r2SCAN gives a neutral silver-on-cobalt antisite defect (Ag(Co)) in TaCo4Ag in F-43m, no. 216 (supercell of 24 atoms) a DOS within ~0.4 eV of EF of 0.844 states/eV per atom, a spin polarisation in the vicinity of the Fermi level of -46.11 % and a largest single-site spin moment (m_max) of 1.751 Bohr magnetons. BEEF-vdW predicts that a substitutional copper impurity at the zinc site (Cu(Zn)) (site 5 of 6) in Cd2Zn6S5Te3 in P3m1, no. 156 (1-in-18 replacement) (remark: doubtful: it includes the strain energy of another functional's geometry) has a ΔE_sub of 0.85 eV. r2SCAN gives a neutral indium vacancy (V(In)) (site 2 of 2) in Au2In2BiSb in P-4m2, no. 115 (supercell of 24 atoms) an average outward displacement of the defect's nearest neighbors of 0.056 Å and a maximum change in position of a host atom of 0.201 Å. TM predicts that Nb4B2SnAs in P-6m2, no. 187 (remark: doubtful: it includes the strain energy of another functional's geometry) has a ΔHf of -0.68 eV atom⁻¹. r2SCAN predicts that MoWFe4Pt6 in I4/mmm, no. 139 has an atomic volume of 14.4 Å³/atom. optB88-vdW gives the (101) surface plane of Sc5AuCu4 in P4/mmm, no. 123 (12.7 Å thick film) a calculated E_gap of 0.00 eV. PBEsol predicts that the (11-20) surface of CoPt2Cu in R3m (5.3 Å film) has an electron work function of 5.06 eV. r2SCAN predicts that AuRhGeS4 in Imma, no. 74 has a ΔHf of -0.42 eV atom⁻¹. PBEsol gives the (010) surface plane of TaW in P-1, no. 2 (10.5 Å thick film) a γ_surf of 3.51 J/m². HSE06 predicts that the (100) surface plane of ScNiC2 in P4/nmm, no. 129 (8.3 Å thick film) has a DOS within ~0.2 eV of EF of 0.277 states/eV per atom. MS2 gives a substitutional aluminum impurity at the tin site (Al(Sn)) in TiSnTe4 in I-4, no. 82 (1-in-5 replacement) (remark: doubtful: it includes the strain energy of another functional's geometry) a ΔE_sub of -0.13 eV. r2SCAN+SOC gives a neutral V vacancy (next to 8 V) in V3W in Fm-3m (32-atom cell) a DOS within ~0.4 eV of EF of 1.306 states/eV per atom. vdW-DF-C09 gives a neutral silver-on-palladium antisite defect (Ag(Pd)) (site 1 of 3) in Pd3AgSe6 in R3, no. 146 (supercell of 40 atoms) (remark: doubtful) a DOS within ~0.4 eV of EF of 0.483 states/eV per atom. r2SCAN gives a neutral Mo vacancy (next to 4 Al, 2 Cu and 8 Mo) in Mo5CuAl2 in P-4m2 (32-atom cell, from the pure elements) an E_f of 2.21 eV. r2SCAN0 predicts that Zn substituting for Ga in InGaAl2P4 in P2221 (1 in 4) has a calculated energy of the lowest unoccupied state relative to the highest occupied state of 0.000 eV and a largest single-site spin moment (m_max) of 0.132 Bohr magnetons. PBEsol predicts that Sc2SbBi in Pbcm, no. 57 has a lowest ω_opt(Γ) (< 0 if imaginary) of 56.57 1/cm.